Simulation summary

PBEsol run on Bi2FeAlO6 (C2/m) finished: V/N = 11.0 Å³ per atom
PBE run on rhombohedral LiS2Sc (R-3m, #166) finished: V/N = 18.0 Å³ per atom
PBE run on orthorhombic ordered KAuI1.5Br1.5 (Fmm2, #42) finished: conduction-band effective mass = 0.19 m0
PBE run on spinel cadmium indate finished: lattice parameter a = 9.304 Å, ρ = 6.698 g cm⁻³, mean nearest-neighbour (NN) spacing = 2.212 Å, shortest bond length from In to its first coordination sphere = 2.209 Å, longest In–neighbour distance in the first coordination sphere = 2.209 Å [lab value: a = 9.167 Å (spinel), density 6.92 g/cm³ (spinel, powder)]
PET-OMAD-S (machine-learned potential) run on rhombohedral N5Nb2Zr3 (R-3m, #166) finished: arithmetic mean of the Voigt and Reuss shear moduli = 126.8 GPa, Hill-averaged Young's modulus = 327.1 GPa, elastic tensor component C11 = 408.7 GPa, elastic tensor component C12 = 143.4 GPa, elastic tensor component C13 = 214.5 GPa, elastic tensor component C33 = 367.8 GPa
LDA run on Ge (I4/mmm) finished: ρ = 5.105 g cm⁻³, mean nearest-neighbour (NN) spacing = 2.427 Å, lattice parameter a = 6.887 Å, cell parameter along the c axis = 3.985 Å, average nearest-neighbor distance at the 4-coordinate Ge site = 2.445 Å [lab value: Ge (α, Fd-3m): density 5.32 g/cm³]
GFN1-xTB (tight binding) run on trigonal ordered Sn0.5Ge0.25Si0.25 (P3m1, #156), +0.75% biaxial strain parallel to (0001) (remark: without LO-TO splitting) finished: ω_max(Γ) = 350 cm⁻¹
PBE run on Ba2ZrTiO6 (Fm-3m), at 2.5 GPa (remark: doubtful) finished: hole effective mass m_h* harmonically averaged over directions = 1.234 m0
PBEsol run on monoclinic Br2GeP2Zn2 (C2, #5) (remark: doubtful: it includes the strain energy of another functional's geometry) finished: formation enthalpy = -0.23 eV per atom
PET-OMAD-S (machine-learned potential) run on LiNi2Sn (Fm-3m), -1% biaxial strain in the (110) plane finished: E(ε) − E(0) = 1.656 meV/atom, half-trace of the in-plane stress tensor (compression negative) = -2.096 GPa
r2SCAN run on trigonal NbO6Ta2 (P-3m1, #164) finished: electronic density of states near the Fermi level (within about 0.2 eV) = 0.532 states/eV per atom
B3LYP run on rhombohedral Cl3CsZn (R-3m, #166) finished: computed band-gap energy = 4.88 eV
PBE run on orthorhombic BaHfO6SnSr (Pmmm, #47) finished: static dielectric constant = 67.3
LDA run on monoclinic CoFe2Mn (P2/m, #10), -1% biaxial strain parallel to (001) finished: magnetic moment per atom = 1.80 Bohr magnetons per atom
r2SCAN run on W2MoReTe8 (Pm) (remark: doubtful: it includes the strain energy of another functional's geometry) finished: formation enthalpy = -0.10 eV per atom
CHGNet 0.3.0 (machine-learned potential) run on trigonal Fe2Ni (P-3m1, #164), biaxially strained by -3.6% in the (0001) plane, cell otherwise fixed finished: E(ε) − E(0) = 19.89 meV/atom, half-trace of the in-plane stress tensor (compression negative) = -8.955 GPa